| Crystal | Symmetry | Functional | Remark | E_f [eV atom⁻¹] |
|---|---|---|---|---|
| Cs₂Mg₂Au₂SeS₃ | Cm | PBEsol | - | -1.0 |
| MnReIr₁₀ | C2/m | r2SCAN | - | -0.1 |
| Cd₃ZnSe₂Te₂ | R3m | HSE06 | - | -0.7 |
| La₂PtAu | R3m | LDA+SOC | - | -0.8 |
| Ba₂CuAuO₄ | P4/mmm | PBEsol+D3(BJ) | doubtful: it includes the strain energy of another functional's geometry | -1.7 |
| TiZrSSe₃ | P3m1 | rVV10 | - | -1.3 |
| Hf2TiSe3S3 | P1 | vdW-DF2 | - | -1.5 |
| Ga₉NAs₈ | P31m | r2SCAN | - | -0.4 |
| CaY2Ag2Au | I4mm | PBEsol | - | -0.5 |
| RbAlF₄ | P4/mmm | LDA | - | -3.6 |
| BeZnS2 | P-4m2 | LAK | - | -1.1 |
| InAl2SbAs2 | Immm | r2SCAN | - | -0.1 |
| Ca2AlTaO6 | R-3 | MACE-MPA-0+D3(BJ) (machine-learned potential) | - | -3.3 |
| Lu2InGe | Amm2 | HSE06 | doubtful: it includes the strain energy of another functional's geometry | -0.7 |
| In5P2As2Sb | Imm2 | PBEsol | - | -0.2 |
| Ag2HgBr2I2 | P1 | PBEsol+D3(BJ) | doubtful: it includes the strain energy of another functional's geometry | -0.5 |